Simulation summary

crystal, symmetry, case, theory, remark, result, expt.
Li3 Se2 Te1 Tl1, P4/mmm, -, revPBE, -, ΔHf -0.63 eV atom⁻¹, -
InAl2Sb3, I-4m2, "(100) surface, 6.7 Å film", DFT-r2SCAN, -, average nearest-neighbour interatomic distance 2.708 angstrom; film thickness measured between the outermost atomic centers 5.124 angstrom; minimum distance between any two atoms 2.665 angstrom, -
chalcopyrite CuInSe2, -, "point defect Sn_In, dopant: Sn, 25%", DFT-PBE, -, a 5.898 angstrom; c 11.89 angstrom; mean distance between the dopant and its 4 nearest neighbours 2.759 angstrom; per-atom volume change ΔV/V0 1.666 %, -
C1 Si5, I-4m2, "point defect Cu_i^{0}, supercell size: 30 atoms", DFT-PBEsol, -, maximum host-atom displacement Δr_max 1.766 angstrom, -
Zr4PtPd3Si2Ge2, Pm, -, r²SCAN+rVV10, doubtful: it includes the strain energy of another functional's geometry, ΔHf -1.06 eV atom⁻¹, -
Na3OCl, Pm-3m, "Se substituting for Cl, 1 in 8", PET-OMat-S (machine-learned potential), -, substitution energy 1.82 eV, -
GaSe, -, sheet, DFT-PBEsol, -, a 3.752 angstrom; thickness between the outermost atoms 4.810 angstrom, -
cubic Cs3AlF6, -, "(110) face, film thickness 13.0 Å", r²SCAN+rVV10, -, γ_surf 0.37 J/m², -
Al2 C1 S1, P3m1, -, PET-MAD-S 1.6+D3(BJ) (machine-learned potential), -, ΔHf -0.63 eV atom⁻¹, -
Al1 Ni1, R-3m, "(10-10) face, film thickness 5.5 Å", DFT-PBEsol, -, γ_surf 1.86 J/m², -
As1 Cu1 Si1 Zr1, P4/nmm, "(100) face, film thickness 3.6 Å", DFT-r2SCAN, doubtful: it includes the strain energy of another functional's geometry, γ_surf 1.52 J/m², -
Si6 V1 W2, Immm, "(001) face, film thickness 9.5 Å", DFT-PBE, doubtful: it includes the strain energy of another functional's geometry, γ_surf 2.80 J/m², -
Fe4 La1 P12, Im-3, -, DFT-r2SCAN, -, DOS near EF (about ±0.4 eV) 0.285 states/eV per atom, -
γ-MoC, P-6m2, "(11-20) surface, 4.4 Å film", DFT-PBE, -, γ_surf 3.36 J/m², -
rutile (TiO2), -, "(110) face, film thickness 13.0 Å", DFT-r2SCAN, -, E_vac − E_CBM 5.22 eV, "TiO2 (rutile, P42/mnm): electron affinity 3.9 eV (approximate)"
C15 MgCu2, -, "point defect Va_Cu^{0}, supercell size: 24 atoms", DFT-PBE, -, DOS near EF (about ±0.4 eV) 0.363 states/eV per atom, -
anatase HfO2, I4_1/amd, -, GLLB-SC, -, calculated band-gap energy 7.60 eV, HfO2 (phase not stated): band gap 5.5 eV (bulk)
cubic BaSnO3, Pm-3m, "point defect Va_Sn^{0}, supercell size: 40 atoms", rSCAN, "doubtful: the moment doesn't fit the electron count, so bands are partly filled on this k-mesh", M_tot per cell 3.333 Bohr magnetons; highest spin moment of any atom 0.308 Bohr magnetons, -
Ga1 In1 Se2, R3m, "atomically thin sheet, 3-layer-thick film", PBE0@PBE, -, calculated minimum direct band gap 1.966 eV, -
Al6 Ti1 W1, P4/mmm, "point defect Nb_Ti, on 1 of 4 sublattice sites", DFT-PBE, -, a 3.822 angstrom; c 8.454 angstrom; mean distance between the dopant and its 12 nearest neighbours 2.812 angstrom; per-atom volume change ΔV/V0 0.205 %, -
CaCl2, Fm-3m, "(110) surface, 7.0 Å film", DFT-PBEsol, -, ionization potential (IP) 5.99 eV, -
Co1 Ge2 Mn1, C2/m, "(100) face, film thickness 5.5 Å", vdW-DF-cx, -, magnetization M 0.88 Bohr magnetons per atom, -
Co1 Ge2 Ni2 Pd1 Si2, Pm, -, RPBE, doubtful: it includes the strain energy of another functional's geometry, mixing enthalpy with respect to Pm CoNi3Ge2Si2 and Pm CoPd3Ge2Si2 13.19 meV per atom, -
C, -, "point defect O_C in a sheet, on 1 of 32 sublattice sites", DFT-PBE, -, a 2.466 angstrom; thickness between the outermost atoms 0.000 angstrom; mean distance between the dopant and its 3 nearest neighbours 1.488 angstrom; ΔA_atom/A_atom 0.017 %, -
Co1 F4 Li1, P2_1/c, "(010) face, film thickness 7.2 Å", PBE+U, not the ground state, magnetization M 0.67 Bohr magnetons per atom, -
S3 Sb2, R-3m, "atomically thin sheet, 2-layer-thick film", PBE+D3(BJ), -, average nearest-neighbour interatomic distance 2.702 angstrom; thickness between the outermost atoms 15.59 angstrom; mean interlayer spacing ⟨d⟩ 9.098 angstrom, -
O4 Rb1 Re1, C2/c, "point defect Tc_Re, on 1 of 4 sublattice sites", AM05, doubtful: it includes the strain energy of another functional's geometry, substitution energy 1.03 eV, -
C4 Ge3 Si7, R3m, -, DFT-PBE, -, ΔHf 0.30 eV atom⁻¹, -
Ge1 Mo1 Si3 W1, Amm2, "(010) face, film thickness 9.1 Å", DFT-PBEsol, -, average nearest-neighbour interatomic distance 2.532 angstrom; film thickness measured between the outermost atomic centers 7.260 angstrom; minimum distance between any two atoms 2.494 angstrom, -
Al2GaAs3, I-4m2, "(100) surface, 4.0 Å film", TPSS, -, E_vac − E_CBM 3.65 eV, -
Co1 Ni1 Si4, R-3m, "point defect Va_Ni^{0}, supercell size: 24 atoms", WC, -, DOS near EF (about ±0.4 eV) 0.261 states/eV per atom, -
WP2, C2/m, "(100) surface, 14.9 Å film", DFT-r2SCAN, doubtful: it includes the strain energy of another functional's geometry, γ_surf 1.63 J/m², -